Computed values

Cu2AuSbSe4 (space group I-42m)
functional: DFT (PBEsol)
remark: doubtful: the cell and its end members may not have kept one structure
E_mix (ref. Cu₃SbSe₄ and Au₃SbSe₄, both I-42m): 3.452 meV/atom